Computed values

Formula, Space group, Functional, Result
Sr4Ba2As3O2, I4/mmm, r2SCAN+rVV10, ε2 at 0.5 eV excluding the intraband (Drude) term 14; ε2 at 0.75 eV excluding the intraband (Drude) term 4.0; ε2 at 1 eV excluding the intraband (Drude) term 5.1; ε2 at 1.25 eV excluding the intraband (Drude) term 3.4; ε2 at 1.5 eV excluding the intraband (Drude) term 0.24; ε2 at 2 eV excluding the intraband (Drude) term 1.1
Rh3Sc2O8, C2/m, DFT (r2SCAN), mean atoms-in-molecules (AIM) basin volume for Sc 9.3 Å^3; mean atoms-in-molecules (AIM) basin volume for Rh 11.2 Å^3; mean atoms-in-molecules (AIM) basin volume for O 12.1 Å^3
C10H6N4O5Zn, P-1, r2SCAN+rVV10 shifted to the HSE06 gap, calculated absorption edge offset above Eg 0.03 eV; photon energy hν at the 10 per micron onset of direct absorption 3.12 eV; 589 nm absorption coefficient due to k-conserving transitions 0.00 per μm; limiting efficiency of a 0.5-micrometre-thick solar cell based on the direct absorption spectrum 9.1 %
MgAg3Ga2, Cmmm, DFT (r2SCAN), ε2 at 3 eV excluding the intraband (Drude) term 8.9; ε2 at 5 eV excluding the intraband (Drude) term 3.3